Computed values

TiNi3Al8 (C222) by EAM (force field) (remark: doubtful: it relaxed to a cell whose proportions differ from the given one's by over 8%) => lowest optical phonon at the zone centre (negative if imaginary) -52.57 cm⁻¹
Ga4AlAs5 (I-4m2) by GFN1-xTB (tight binding) => lowest optical phonon at the zone centre (negative if imaginary) 48.74 cm⁻¹
ordered CdSe$_{0.4}$Te$_{0.6}$ (I$\bar{4}$m2, no. 119) by DFT-PBEsol => lowest optical phonon at the zone centre (negative if imaginary) 26.87 cm⁻¹
Hg5 Mg1 S3 Se3 (P3m1, no. 156) by SevenNet-0 (machine-learned potential) => lowest optical phonon at the zone centre (negative if imaginary) 14.47 cm⁻¹
A-type Lu$_2$O$_3$ (P$\bar{3}$m1, no. 164), +0.75% (0001) biaxial strain by PBE+D3 => lowest optical phonon at the zone centre (negative if imaginary) 100.2 cm⁻¹
ordered AlSe$_{0.5}$S$_{0.5}$, 2D form by PET-MAD-S 1.6+D3(BJ) (machine-learned potential) => lowest optical phonon at the zone centre (negative if imaginary) 72.00 cm⁻¹
W2AgPt (Pmm2) by PET-OMat-S (machine-learned potential) => lowest optical phonon at the zone centre (negative if imaginary) 47.59 cm⁻¹
Hg2PI (P3m1) by PBE+D3(BJ) => lowest optical phonon at the zone centre (negative if imaginary) 21.85 cm⁻¹
Bi1 O3 Sc1 (R32, no. 155) by DFT-PBE => lowest optical phonon at the zone centre (negative if imaginary) 94.36 cm⁻¹
Cl6 Cs2 Ge1 (Fm$\bar{3}$m, no. 225), -0.75% (001) biaxial strain by DFT-PBEsol => lowest optical phonon at the zone centre (negative if imaginary) 49.92 cm⁻¹, mean electronic relative permittivity 3.018, long-wavelength refractive index (mean over directions) 1.737 [lab value: unstrained Cl6 Cs2 Ge1 (I1_1, Fm-3m): refractive index 1.68 (at 589 nm)]
La1 N5 Y4 (R$\bar{3}$m, no. 166) by DFT-r2SCAN => lowest optical phonon at the zone centre (negative if imaginary) 52.11 cm⁻¹
InWAs3 (R-3c) by PET-MAD-S 1.6 (machine-learned potential) => lowest optical phonon at the zone centre (negative if imaginary) -39.42 cm⁻¹
AgAuCl2 (R-3m) by PET-MAD-S 1.6 (machine-learned potential) => lowest optical phonon at the zone centre (negative if imaginary) -85.06 cm⁻¹
paraelectric LiTaO$_3$, -1.5% uniaxial strain parallel to [1$\bar{1}$00] by SevenNet-l3i5 (machine-learned potential) => lowest optical phonon at the zone centre (negative if imaginary) -156.0 cm⁻¹
Mo1 S2 Se2 W1 (P$\bar{6}$m2, no. 187), at 2 GPa by SevenNet-l3i5+D3(BJ) (machine-learned potential) => lowest optical phonon at the zone centre (negative if imaginary) 23.98 cm⁻¹
CdHg2Zn2Te5 (Imm2), +2.25% uniaxial strain along [100] by DFT-PBEsol => lowest optical phonon at the zone centre (negative if imaginary) 19.01 cm⁻¹
ScSbSe2Te, sheet by PET-OMat-S+D3(BJ) (machine-learned potential) => lowest optical phonon at the zone centre (negative if imaginary) 56.11 cm⁻¹
ordered Sn$_{0.25}$Si$_{0.75}$ (P3m1, no. 156), at 1 GPa by GFN1-xTB (tight binding) => lowest optical phonon at the zone centre (negative if imaginary) 50.89 cm⁻¹
Al5P3As2 (R3m) by GFN1-xTB (tight binding) => lowest optical phonon at the zone centre (negative if imaginary) 46.09 cm⁻¹
ordered Hf$_{0.25}$Zr$_{0.75}$O$_2$ (C222, no. 21), -1.5% (100) biaxial strain by DFT (LDA) => lowest optical phonon at the zone centre (negative if imaginary) 107.0 cm⁻¹, mean electronic relative permittivity 4.408, long-wavelength refractive index (mean over directions) 2.099
La2RuInO6 (Fm-3m) by SevenNet-l3i5 (machine-learned potential) => lowest optical phonon at the zone centre (negative if imaginary) -262.5 cm⁻¹
In1 N3 Sc2 (P$\bar{3}$m1, no. 164), +2% uniaxial strain parallel to [0001] by DFT-r2SCAN => lowest optical phonon at the zone centre (negative if imaginary) 115.7 cm⁻¹, mean electronic relative permittivity 8.444, long-wavelength refractive index (mean over directions) 2.906, birefringence (extraordinary less ordinary index) -0.009
C1 Ge1 Nb1 Sn1 (P3m1, no. 156) by MACE-MPA-0 (machine-learned potential) => lowest optical phonon at the zone centre (negative if imaginary) 32.40 cm⁻¹
Li2 Nb1 O6 Os1 (R3, no. 146) by SevenNet-0 (machine-learned potential) => lowest optical phonon at the zone centre (negative if imaginary) 138.6 cm⁻¹